With r2SCAN+rVV10, we obtain for wurtzite AlN co-doped with Mg (25% of cation sites) and W (8.33% of cation sites) (σ = 0, monodomain, single SQS configuration, Al32Mg12W4N48) (remark: this method missed its lab check) a d33 of 10.8 pm/V, a d31 of -3.9 pm/V, a d15 of -3.0 pm/V and a d33,f of a substrate-clamped film along the c axis of 7.46 pm/V. Calculations on Ti-substituted Pca2₁ Hf0.5Zr0.5O2, 6.25% of cation sites (cell and ions relaxed to zero stress, single Hf15Zr15Ti2O64 SQS cell, single-domain state, 1 along the long axis, 3 along P measured from the fluorite phase) with DFT (LDA) (remark: not checked against measurements) yield a d33 of -2.9 pm/V, a d31 of -2.2 pm/V, a d32 of -2.4 pm/V, a d15 of -3.0 pm/V, a d24 of 9.0 pm/V and a d33,f of a substrate-clamped film along the c axis of -4.41 pm/V. Calculations on w-AlN:(Ca,O) with Ca substituting 8.33% of cations and O substituting 8.33% of anions (σ = 0, monodomain, single SQS configuration, Al44Ca4N44O4) with r2SCAN+rVV10 (remark: this method missed its lab check) yield a d33 of 7.2 pm/V, a d31 of -2.9 pm/V, a d15 of -3.2 pm/V and a d33,f of a substrate-clamped film along the c axis of 5.20 pm/V. Calculations on Y- and Ta-codoped o-Hf0.5Zr0.5O2 (Pca2₁), Y at 3.12% and Ta at 3.12% of the cation sublattice (cell and ions relaxed to zero stress, single Hf15Zr15YTaO64 SQS cell, single-domain state, 1 along the long axis, 3 along P measured from the fluorite phase) with hybrid DFT (HSE06) (remark: not checked against measurements) yield a d33 of -1.7 pm/V, a d31 of -4.7 pm/V, a d32 of -1.8 pm/V, a d15 of -3.9 pm/V, a d24 of 6.3 pm/V and a d33,f of a substrate-clamped film along the c axis of -3.47 pm/V. With DFT (r2SCAN), we obtain for Al–Ge co-doped polar o-phase ZrO2 (Pca2_1) with Al on 6.25% and Ge on 3.12% of cation sites, compensated by vacancies on 1.56% of O sites (cell and ions relaxed to zero stress, single Zr29Al2GeO63 SQS cell, single-domain state, 1 along the long axis, 3 along P measured from the fluorite phase) (remark: not checked against measurements; the polar phase is strongly distorted) a d33 of -1.1 pm/V, a d31 of -2.5 pm/V, a d32 of -3.8 pm/V, a d15 of -4.4 pm/V, a d24 of 15.4 pm/V and a d33,f of a substrate-clamped film along the c axis of -3.08 pm/V. Calculations on wurtzite-type AlN with Y substituting 25% of the cations in c-axis-oriented columns (relaxed lattice, Al36Y12N48 simulation cell, single ferroelectric domain) with DFT (r2SCAN) (remark: the same calculation in r2SCAN+rVV10 missed its lab check) yield a d33 of 9.1 pm/V, a d31 of -3.9 pm/V, a d15 of -4.6 pm/V and a d33,f of a substrate-clamped film along the c axis of 6.21 pm/V. Calculations on polar orthorhombic (Pca21) Hf0.5Zr0.5O2 with Al on 6.25% of the cation sites and compensating vacancies on 1.56% of the O sites (cell and ions relaxed to zero stress, single Hf15Zr15Al2O63 SQS cell, single-domain state, 1 along the long axis, 3 along P measured from the fluorite phase) with DFT (LDA) (remark: not checked against measurements) yield a d33 of -2.6 pm/V, a d31 of -2.6 pm/V, a d32 of -2.3 pm/V, a d15 of -4.7 pm/V, a d24 of 13.9 pm/V and a d33,f of a substrate-clamped film along the c axis of -4.21 pm/V. Calculations on wurtzite-type ZnO with Mg substituting 50% of the cations in c-axis-oriented columns (relaxed lattice, Zn24Mg24O48 simulation cell, single ferroelectric domain) with DFT-PBEsol (remark: the same calculation in r2SCAN+rVV10 missed its lab check) yield a d33 of 16.5 pm/V, a d31 of -7.4 pm/V, a d15 of -10.5 pm/V and a d33,f of a substrate-clamped film along the c axis of 8.18 pm/V. Calculations on wurtzite Al0.75Sc0.25N with La on 12.5% of the cation sites (stress-free, one quasi-random Al30Sc12La6N48 cell, single domain) with DFT-PBEsol (remark: the same calculation in r2SCAN+rVV10 missed its lab check) yield a d33 of 22.7 pm/V, a d31 of -9.4 pm/V, a d15 of -6.6 pm/V and a d33,f of a substrate-clamped film along the c axis of 11.91 pm/V. Calculations on Y-doped wurtzite GaN with Y on 41.7% of cation sites (σ = 0, monodomain, single SQS configuration, Ga28Y20N48) with hybrid DFT (HSE06) (remark: the same calculation in r2SCAN+rVV10 missed its lab check) yield a d33 of 23.2 pm/V, a d31 of -9.8 pm/V, a d15 of -5.3 pm/V and a d33,f of a substrate-clamped film along the c axis of 10.98 pm/V. Calculations on polar orthorhombic (Pca21) ZrO2 with Al on 6.25% of the cation sites and compensating vacancies on 1.56% of the O sites, with the dopants filling adjacent cation planes in turn, normal to the polar phase's b axis (σ = 0, Zr30Al2O63 simulation cell, monodomain, direction 1 = longest axis, direction 3 = +P defined from the fluorite structure) with r2SCAN+rVV10 (remark: not checked against measurements) yield a d33 of -3.3 pm/V, a d31 of -4.0 pm/V, a d32 of -2.9 pm/V, a d15 of -3.7 pm/V, a d24 of 12.6 pm/V and a d33,f of a substrate-clamped film along the c axis of -5.08 pm/V. With hybrid DFT (HSE06), we obtain for wurtzite AlN co-doped with Ca (8.33% of cation sites) and Zr (8.33% of cation sites) (σ = 0, monodomain, single SQS configuration, Al40Ca4Zr4N48) (remark: the same calculation in r2SCAN+rVV10 missed its lab check) a d33 of 9.2 pm/V, a d31 of -3.7 pm/V, a d15 of -3.5 pm/V and a d33,f of a substrate-clamped film along the c axis of 6.13 pm/V. With DFT-PBEsol, we obtain for Pca2₁ HfO2 with 12.5% Al on cation sites and 6.25% F on anion sites (cell and ions relaxed to zero stress, single Hf28Al4O60F4 SQS cell, single-domain state, 1 along the long axis, 3 along P measured from the fluorite phase) (remark: not checked against measurements; a more distorted form of the stress-free polar phase is lower; uncertain, as one strain is very soft) a d33 of -1.5 pm/V, a d31 of -9.7 pm/V, a d32 of -2.0 pm/V, a d15 of -9.2 pm/V and a d24 of 6.0 pm/V. With DFT-PBEsol, we obtain for wurtzite ZnO co-doped with Li (8.33% of cation sites) and In (8.33% of cation sites) (σ = 0, monodomain, single SQS configuration, Zn40Li4In4O48) (remark: the same calculation in r2SCAN+rVV10 missed its lab check; the gap is narrow, which makes responses unsure) a d33 of 15.4 pm/V, a d31 of -7.3 pm/V, a d15 of -14.7 pm/V and a d33,f of a substrate-clamped film along the c axis of 7.25 pm/V. With hybrid DFT (HSE06), we obtain for Y–Gd co-doped polar o-phase ZrO2 (Pca2_1) with Y on 6.25% and Gd on 6.25% of cation sites, compensated by vacancies on 3.12% of O sites (cell and ions relaxed to zero stress, single Zr28Y2Gd2O62 SQS cell, single-domain state, 1 along the long axis, 3 along P measured from the fluorite phase) (remark: not checked against measurements; a more distorted form of the stress-free polar phase is lower) a d33 of -0.8 pm/V, a d31 of -0.9 pm/V, a d32 of -2.3 pm/V, a d15 of -0.7 pm/V, a d24 of 9.9 pm/V and a d33,f of a substrate-clamped film along the c axis of -1.86 pm/V. With r2SCAN+rVV10, we obtain for polar orthorhombic (Pca21) ZrO2 with K on 6.25% of the cation sites and compensating vacancies on 4.69% of the O sites (cell and ions relaxed to zero stress, single Zr30K2O61 SQS cell, single-domain state, 1 along the long axis, 3 along P measured from the fluorite phase) (remark: not checked against measurements; a more distorted form of the stress-free polar phase is lower) a d33 of -2.1 pm/V, a d31 of -1.2 pm/V, a d32 of -5.0 pm/V, a d15 of -2.7 pm/V, a d24 of 6.4 pm/V and a d33,f of a substrate-clamped film along the c axis of -4.12 pm/V. Calculations on wurtzite-structure AlN with an overall cation-site Sc fraction of 50% and the dopants filling adjacent cation layers along c in turn (relaxed lattice, Al24Sc24N48 simulation cell, single ferroelectric domain) with DFT-PBEsol yield a d33 of 21.2 pm/V, a d31 of -8.7 pm/V, a d15 of -4.7 pm/V and a d33,f of a substrate-clamped film along the c axis of 9.69 pm/V. With DFT-PBEsol, we obtain for wurtzite AlN (stress-free, single domain) a d33 of 6.0 pm/V, a d31 of -2.5 pm/V, a d15 of -3.1 pm/V and a d33,f of a substrate-clamped film along the c axis of 4.48 pm/V. Calculations on non-centrosymmetric orthorhombic HfO2 (Pca2_1) with a cation-site Al fraction of 12.5%, a compensating O-site vacancy fraction of 3.12% and dopant clustering on adjacent sites (σ = 0, Hf28Al4O62 simulation cell, monodomain, direction 1 = longest axis, direction 3 = +P defined from the fluorite structure) with DFT (r2SCAN) (remark: not checked against measurements) yield a d33 of -2.6 pm/V, a d31 of -4.7 pm/V, a d32 of -0.4 pm/V, a d15 of -4.5 pm/V, a d24 of 5.1 pm/V and a d33,f of a substrate-clamped film along the c axis of -3.80 pm/V. Calculations on polar o-Hf0.5Zr0.5O2 (Pca2_1) with a cation sublattice that is 12.5% Nb and 3.12% vacant, the vacancies compensating the Nb (cell and ions relaxed to zero stress, single Zr14Hf13Nb4O64 SQS cell, single-domain state, 1 along the long axis, 3 along P measured from the fluorite phase) with DFT-PBEsol (remark: not checked against measurements) yield a d33 of -3.3 pm/V, a d31 of -5.4 pm/V, a d32 of -4.1 pm/V, a d15 of -4.2 pm/V, a d24 of 5.7 pm/V and a d33,f of a substrate-clamped film along the c axis of -5.97 pm/V. Calculations on polar orthorhombic (Pca21) ZrO2 with 12.5% Ge on the cation sites, the dopants clustered on neighbouring sites (σ = 0, Zr28Ge4O64 simulation cell, monodomain, direction 1 = longest axis, direction 3 = +P defined from the fluorite structure) with DFT-PBEsol (remark: not checked against measurements; uncertain, as one strain is very soft) yield a d33 of -3.4 pm/V, a d31 of -3.8 pm/V, a d32 of -2.3 pm/V, a d15 of -8.2 pm/V and a d24 of 9.1 pm/V. With r2SCAN+rVV10, we obtain for wurtzite GaN with Be on 18.8% of the cation sites and compensating vacancies on 6.25% of the N sites (σ = 0, monodomain, single SQS configuration, Ga39Be9N45) (remark: this method missed its lab check) a d33 of 3.1 pm/V, a d31 of -1.7 pm/V, a d15 of -3.1 pm/V and a d33,f of a substrate-clamped film along the c axis of 2.17 pm/V. With DFT (LDA), we obtain for polar orthorhombic (Pca21) Hf0.5Zr0.5O2 with Cd on 3.12% of the cation sites and compensating vacancies on 1.56% of the O sites (stress-free, one quasi-random Zr16Hf15CdO63 cell, single domain, axis 1 the long one and 3 along the polarization as counted from fluorite) (remark: not checked against measurements) a d33 of -2.7 pm/V, a d31 of -0.4 pm/V, a d32 of -2.8 pm/V, a d15 of -1.1 pm/V, a d24 of 8.4 pm/V and a d33,f of a substrate-clamped film along the c axis of -3.80 pm/V. Calculations on Hf0.5Zr0.5O2:Si (polar orthorhombic, Pca2_1) with Si on 6.25% of cation sites and 1.56% of O sites vacant, the vacancies uncompensated (cell and ions relaxed to zero stress, single Hf15Zr15Si2O63 SQS cell, single-domain state, 1 along the long axis, 3 along P measured from the fluorite phase) with r2SCAN+rVV10 (remark: not checked against measurements; uncertain, as one strain is very soft) yield a d33 of -3.1 pm/V, a d31 of -4.8 pm/V, a d32 of -1.4 pm/V, a d15 of -9.1 pm/V and a d24 of 8.9 pm/V.